formula & case & theory & remark & result \\
\hline
corundum (aluminum(III) oxide) & (Si$_\text{Al}$–La$_\text{Al}$) defect complex, charge 0, spin 1/2, about C1 symmetry, nucleus: O with 1 Si at 1.72 Å and 3 Al at 1.92 to 2.09 Å, 1.72 Å from the atom with the most spin & hybrid DFT (HSE06) & this charge is never the stable one & ¹⁷O principal hyperfine coupling constant (smallest in magnitude) -58.0 MHz; oxygen-17 hyperfine interaction tensor eigenvalue with the middle absolute value -58.6 MHz; ¹⁷O principal hyperfine coupling constant (largest in magnitude) -78.4 MHz; core correction A$_{1c}$ to the ¹⁷O Fermi-contact hyperfine coupling 3.89 MHz \\
grain boundary diffusion of Ru in bcc Mo along the Σ3(112)[1$\bar{1}$0] symmetric tilt boundary & - & RPBE & the same calculation in r2SCAN missed its lab check & energy difference between substitutional Ru and the most stable state of Ru there 0.00 eV; energy of the Ru–vacancy pair on the Mo lattice sites above the Ru ground-state configuration there 2.25 eV \\